{"compound": "CoBF₅", "space_group": "C2/c", "method": "r2SCAN+U", "V_zz at the Co nucleus [×10²¹ V/m²]": 9.32, "η of the EFG at Co": 0.68, "magnitude of C_Q(Co) [MHz]": 94.6, "max. NQR freq. (Co) [MHz]": 19.3, "V_zz at the B nucleus [×10²¹ V/m²]": 0.033, "η of the EFG at B": 0.22}